DFT results

ZrAu (P4/mmm, no. 123), Ag_Au, site fraction 1/16 by DFT-r2SCAN => density of states within about 0.4 eV of the Fermi level 0.955 states/eV per atom
TiSnS4 (Pnc2), Al substituting for Sn, 1 in 4 by DFT-r2SCAN => density of states within about 0.4 eV of the Fermi level 0.355 states/eV per atom